{"formula": "Zr4Sb2AsP", "sg": "P-3m1, #164", "xc": "r²SCAN", "electronic density of states at the Fermi level N(EF) [per eV per atom]": 0.27}
{"formula": "C13H9N3O4Se", "sg": "P-1", "xc": "r2SCAN+SOC", "spin splitting of the valence band [meV]": 0.00, "linear spin-splitting coefficient for holes [eV Å]": 0.00, "conduction-band spin splitting [meV]": 0.00, "linear spin-splitting coefficient of the conduction band [eV Å]": 0.00}
{"formula": "W3Al", "sg": "Cmcm", "xc": "r²SCAN", "⟨ε2^inter⟩ (800–2500 nm)": 38}
{"formula": "Zn2In2S5", "sg": "P63mc", "xc": "r2SCAN+rVV10", "G [GPa]": 23.9, "tensile modulus [GPa]": 63.6, "transverse contraction ratio": 0.33, "mass per unit volume [g/cc]": 4.41, "incompressibility K [GPa]": 62.7, "AU": 0.46}
{"formula": "RbLiZrSe3", "sg": "P21/m, #11", "xc": "r2SCAN+rVV10", "EFG tensor eigenvalue Vzz for Rb [×10²¹ V/m²]": -2.83, "(Vxx − Vyy)/Vzz at the Rb site": 0.73, "magnitude of CQ(Rb) [MHz]": 9.12, "highest zero-field quadrupole resonance frequency of the Rb nuclei [MHz]": 4.95, "EFG tensor eigenvalue Vzz for Li [×10²¹ V/m²]": 0.024, "(Vxx − Vyy)/Vzz at the Li site": 0.30}
{"formula": "CaPd6Bi6", "sg": "Immm, #71", "xc": "r²SCAN", "EFG tensor eigenvalue Vzz for Ca [×10²¹ V/m²]": -0.11, "(Vxx − Vyy)/Vzz at the Ca site": 0.96, "magnitude of CQ(Ca) [MHz]": 0.108, "highest zero-field quadrupole resonance frequency of the Ca nuclei [MHz]": 0.021}
{"formula": "Rh4PtB2", "sg": "Ima2, #46", "xc": "r²SCAN", "volume per atom [Å³/atom]": 12.2}
{"formula": "Ca5Ga9", "sg": "Cmcm", "xc": "r²SCAN", "average Bader volume per Ca atom [Å^3]": 14.8, "average Bader volume per Ga atom [Å^3]": 25.4}
{"formula": "Mn5Si", "sg": "Amm2, #38", "xc": "r²SCAN", "mean Bader effective charge QB of Mn [e]": 0.16, "mean Bader effective charge QB of Si [e]": -0.81}
{"formula": "lanthanum metaphosphate (LaP3O9)", "sg": "Cc, #9", "xc": "r2SCAN shifted to the HSE06 gap", "long-wavelength refractive index": 1.53, "ion-clamped dielectric constant": 2.35, "real part of the complex refractive index at 589 nm": 1.54, "birefringence in the long-wavelength limit": 0.015, "optical anisotropy Δn (589 nm)": 0.016, "Vd": 75, "measured": "LaP3O9 (amorphous): refractive index = 1.6 (at 546.1 nm)"}
{"formula": "CaNi2Al3", "sg": "Cmcm, #63", "xc": "r²SCAN", "average Bader volume per Ca atom [Å^3]": 14.7, "average Bader volume per Ni atom [Å^3]": 24.0, "average Bader volume per Al atom [Å^3]": 12.0}
{"formula": "TiNiRuIr", "sg": "Pmmm, #47", "xc": "r²SCAN", "EFG tensor eigenvalue Vzz for Ti [×10²¹ V/m²]": -1.18, "(Vxx − Vyy)/Vzz at the Ti site": 0.39, "magnitude of CQ(Ti) [MHz]": 7.04, "highest zero-field quadrupole resonance frequency of the Ti nuclei [MHz]": 1.49, "EFG tensor eigenvalue Vzz for Ni [×10²¹ V/m²]": 1.11, "(Vxx − Vyy)/Vzz at the Ni site": 0.57}
{"formula": "Li2LaAlO4", "sg": "I-42m, #121", "xc": "r²SCAN", "effective mass of electrons [mₑ]": 1.30}
{"formula": "Zr2Ir3Al", "sg": "P63/mmc, #194", "case": "193Ir Mössbauer spectrum", "xc": "r²SCAN", "Ir IS vs. Ir metal [mm/s]": 0.79}
{"formula": "ZrMnNi6", "sg": "P4/mmm, #123", "xc": "r²SCAN", "imaginary dielectric function ε2 (interband only) at 0.5 eV": 32, "imaginary dielectric function ε2 (interband only) at 0.75 eV": 34, "imaginary dielectric function ε2 (interband only) at 1 eV": 44, "imaginary dielectric function ε2 (interband only) at 1.25 eV": 43, "imaginary dielectric function ε2 (interband only) at 1.5 eV": 36, "imaginary dielectric function ε2 (interband only) at 2 eV": 33}
{"formula": "ScWB4", "sg": "Immm, #71", "xc": "r²SCAN", "partial DOS of Sc 3d states at EF per eV and Sc atom": 0.23, "partial DOS of W 5d states at EF per eV and W atom": 0.95, "partial DOS of B 2p states at EF per eV and B atom": 0.10}